Simulation summary

crystal; symmetry; system; theory; remark; result; measured
monoclinic aluminum niobate; C2/m, monoclinic; +1.6% uniaxial strain along [010]; r2SCAN+rVV10; doubtful; directionally averaged hole effective mass (harmonic mean) 3.047 m₀; -
chalcopyrite-type CuN₂P; -; -; GGA-PBEsol; -; "directionally averaged hole effective mass (harmonic mean) 1.741 m₀; optical transition energy (median) 7.276 eV"; -
Ca₃O₆Se; R-3, rhombohedral; -; r²SCAN; -; "directionally averaged hole effective mass (harmonic mean) 2.324 m₀; arithmetic mean of the Voigt and Reuss shear moduli 58.47 GPa; VRH Young's modulus 151.9 GPa; elastic constant C11 231.8 GPa; elastic constant C12 87.52 GPa"; -
Cd₆S₂SeTe₃; Cm, monoclinic; -; mTASK; -; directionally averaged hole effective mass (harmonic mean) 0.345 m₀; -
calcium bismuthide; R-3c, rhombohedral; -; r²SCAN; -; directionally averaged hole effective mass (harmonic mean) 0.357 m₀; -
AuBi₂Cs₃K₂; R-3m, rhombohedral; -; GGA-PBEsol; doubtful; directionally averaged hole effective mass (harmonic mean) 0.835 m₀; -
Ta3NbO10; Cm; at 4 GPa; GGA-PBEsol; doubtful; directionally averaged hole effective mass (harmonic mean) 2.111 m₀; -
MnNiTe; R3m, rhombohedral; -; OFR2; doubtful: the gap is so narrow that the bands may be inverted; directionally averaged hole effective mass (harmonic mean) 0.114 m₀; -
Li7TaO6; R3; -0.5% biaxial strain in the (10-10) plane; LDA; doubtful: the differences between the cells may be largely numerical noise or rounding; directionally averaged hole effective mass (harmonic mean) 1.164 m₀; -
ordered HfSe₂.₅S₀.₅; Pm, monoclinic; -; r2SCAN+D3(BJ); -; directionally averaged hole effective mass (harmonic mean) 0.535 m₀; -
lead metatantalate; P-31m, trigonal; -; r²SCAN; -; directionally averaged hole effective mass (harmonic mean) 0.660 m₀; -
ordered WS₁.₅Te₀.₅; -; isolated sheet; LDA; -; directionally averaged hole effective mass (harmonic mean) 0.513 m₀; -
C₁₃H₁₆Ru; P2₁2₁2₁, orthorhombic; at 8 GPa; HSE06+D3; doubtful; directionally averaged hole effective mass (harmonic mean) 4.365 m₀; -
C₁₄H₈Se₂; P2₁/c, monoclinic; -; r2SCAN+D3(BJ); doubtful: two programs disagree under rVV10; directionally averaged hole effective mass (harmonic mean) 3.392 m₀; -
Cd₈Mg₂S₆Se₃Te; Pm, monoclinic; -; TASK; -; directionally averaged hole effective mass (harmonic mean) 0.651 m₀; -
C₃H₆N₆O₅; P2₁/c, monoclinic; at 3 GPa; PBEsol+D3(BJ); doubtful; directionally averaged hole effective mass (harmonic mean) 6.766 m₀; -
CdMg₂O₄Zn; P3m1, trigonal; -1.2% biaxial strain in the (0001) plane; PBEsol+D4; -; "directionally averaged hole effective mass (harmonic mean) 0.923 m₀; strain-induced change in total energy 1.801 meV/atom; average of the two in-plane principal stresses (tension taken as positive) -1.945 GPa"; -
AlFN; C2/m, monoclinic; -; rVV10; -; directionally averaged hole effective mass (harmonic mean) 0.504 m₀; -
C₆H₆N₂O₂; Pna2₁, orthorhombic; -; GLLB-SC; -; directionally averaged hole effective mass (harmonic mean) 5.628 m₀; -
C2I4O2Pt2; C2/c; +0.8% biaxial strain in the (010) plane; rev-vdW-DF2; doubtful; directionally averaged hole effective mass (harmonic mean) 1.928 m₀; -
Au₂S₄SiSr; I222, orthorhombic; -; LDA; -; directionally averaged hole effective mass (harmonic mean) 0.584 m₀; -
AsGa₅P₂Sb₂; I-4m2, tetragonal; -2% biaxial strain in the (001) plane; r²SCAN; -; "directionally averaged hole effective mass (harmonic mean) 0.136 m₀; strain-induced change in total energy 7.512 meV/atom; average of the two in-plane principal stresses (tension taken as positive) -2.516 GPa"; -
CaZnAsI; R-3m; +5.4% shear strain between [1-100] and [0001]; r2SCAN+D4; -; directionally averaged hole effective mass (harmonic mean) 0.320 m₀; -
ZnO; R3m; -2% biaxial strain in the (10-10) plane; PBEsol+D3; -; directionally averaged hole effective mass (harmonic mean) 0.452 m₀; unstrained ZnO (wurtzite, P63mc): hole mass = 0.59 m_e
Ba₃O₉Y₄; R3, rhombohedral; -; r²SCAN; -; directionally averaged hole effective mass (harmonic mean) 1.234 m₀; -
SrPbBi4O8; Cm; on the lattice of BaSrBi4O8; TASK; -; directionally averaged hole effective mass (harmonic mean) 3.101 m₀; -
C₄H₆N₆O₃; C2/c, monoclinic; -2.4% biaxial strain in the (001) plane; r2SCAN+D3(BJ); doubtful; directionally averaged hole effective mass (harmonic mean) 3.629 m₀; -
C₁₈H₁₂N₂O₂; C2, monoclinic; -; HSEsol; doubtful; directionally averaged hole effective mass (harmonic mean) 4.351 m₀; -
Cl₄In₂RbTl; P2/m, monoclinic; -; MN15-L; doubtful; directionally averaged hole effective mass (harmonic mean) 0.405 m₀; -
chalcopyrite copper aluminum diselenide; -; -1% uniaxial strain along [001]; r²SCAN; -; "directionally averaged hole effective mass (harmonic mean) 0.490 m₀; strain-induced change in total energy 0.382 meV/atom; axial stress under uniaxial loading (tensile positive) -0.534 GPa"; -
Ga₂S₂Te; I4₁md, tetragonal; -3% biaxial strain in the (110) plane, other dimensions held; r²SCAN; -; directionally averaged hole effective mass (harmonic mean) 0.530 m₀; -
ordered Sn₀.₆₂₅Ge₀.₃₇₅O; P4mm, tetragonal; +1.5% biaxial strain in the (001) plane; rev-vdW-DF2; doubtful: two programs disagree under rev-vdW-DF2; directionally averaged hole effective mass (harmonic mean) 2.497 m₀; -